Calculated properties

Calculations on Ga4N3P (space group P3m1, No. 156) with LDA yield a density of states within about 0.4 eV of the Fermi level of 0.053 states/eV per atom. Calculations on manganese monotelluride (MnTe) (space group P6_3/mmc, No. 194) with PBEsol yield a density of states within about 0.4 eV of the Fermi level of 1.180 states/eV per atom, a spin polarisation near the Fermi level of -34.63 % and a largest spin moment on one atom of 1.984 μB. Measurements on MnTe (NiAs type, P63/mmc) find an ordered moment of 5 μB (for Mn). With WC, we obtain for Sn substituting for Bi (site 2 of 3) in PtBi2 (space group P31m) (1 in 18) a density of states within about 0.4 eV of the Fermi level of 0.413 states/eV per atom. Calculations on the neutral W vacancy (VW) in TaWS3Te (space group P3m1, No. 156) (24-atom cell) with optB88-vdW (remark: doubtful) yield a density of states within about 0.4 eV of the Fermi level of 0.561 states/eV per atom.